gaseous ZrO(OH)⁻ (singlet, anion of: hydroxooxozirconium) was studied in B2GP-PLYP-D3(BJ)//ωB97X-D3(BJ), where its relative electronic energy of the triplet (singlet = 0) equals 0.59 eV. Within r²SCAN+rVV10, an isolated slab with 6 metal-atom layers built from bulk ferroelectric Pca21 ZrO2 in the (001) orientation (polar axis c, with 1 × (O added as a peroxide) on each face per 27 Å² cell, faces named by its polarization as cut) (remark: not checked against measurements; the film left that phase as it relaxed, and what it became depends on the search) is found to have an average cation Bader charge in cation layer 1 (counted from the positive polar surface) of 2.62 e, an average cation Bader charge in cation layer 2 (counted from the positive polar surface) of 2.67 e, an average cation Bader charge in cation layer 3 (counted from the positive polar surface) of 2.67 e, an average cation Bader charge in cation layer 4 (counted from the positive polar surface) of 2.67 e, an average cation Bader charge in cation layer 5 (counted from the positive polar surface) of 2.67 e and an average cation Bader charge in cation layer 6 (counted from the positive polar surface) of 2.62 e. Li (lithium metal) (Im-3m, No. 229) ((111) top surface, current in that plane and perpendicular to [10-1], single crystal with fully diffuse surfaces) was studied in r²SCAN + a Boltzmann size-effect model (remark: not checked against measurements), where its square-wire resistivity at 295 K and 5 nm linewidth equals 31.0 μΩ-cm, its square-wire resistivity at 295 K and 10 nm linewidth equals 21.0 μΩ-cm and its square-wire resistivity at 295 K and 20 nm linewidth equals 15.5 μΩ-cm. Within r²SCAN ΔSCF on r²SCAN+rVV10 geometries, a C atom (bonded to 3 H and N) of intact adsorbed MeNH2 on bare Rh(111) (coverage 1.01 per nm²) (remark: not checked against measurements) is found to have a core-level C 1s binding-energy shift (relative to C bonded to 3 H and N in gaseous MeNH2, after adding the adsorbate-free surface's work function) of -0.74 eV, an initial-state part of the C 1s shift (relative to C bonded to 3 H and N in gaseous MeNH2, after adding the adsorbate-free surface's work function) of 1.81 eV and a final-state (screening) part of the C 1s shift (relative to C bonded to 3 H and N in gaseous MeNH2, after adding the adsorbate-free surface's work function) of -2.55 eV.